Computed values

Crystal & Space group & Theory & Mean separation ⟨d⟩ between bismuth and its 4 closest neighbors [Å] \\
\hline
Cu6BiAsTe8 & Amm2 & DFT (r2SCAN) & 2.925 \\
AsBiLa2O2TiZn & I212121 & DFT (r2SCAN) & 2.786 \\
ordered Hf1.5Zr0.5Ni2GaBi & C2 & hybrid DFT (HSE06) & 2.633 \\
Bi4SSeTe4 & Cm & r2SCAN+D3(BJ) & 3.010 \\